Computed values

[ωB97X-V] TS for the homogeneous vapor-phase exchange of ligands that converts ReCl₅ and SiH₂I₂ into ReCl₄I and SiH₂ClI, triplet path: imaginary frequency magnitude = 122 cm-1, Hirshfeld fragment charge (first reactant) = -0.04 e, excess of spin-up over spin-down electrons on the first reactant's atoms = 1.96
[DFT-r2SCAN] Ru-site Be in amorphous Ru₅₀Zr₅₀, mean over sites (remark: not checked against measurements; a learned potential made the glass; sites were chosen for an easy hop of the host's atom): solute–vacancy binding energy for an adjacent Ru vacancy (positive = attraction) = -0.19 eV, migration energy for exchange with a neighbouring Ru vacancy = 1.40 eV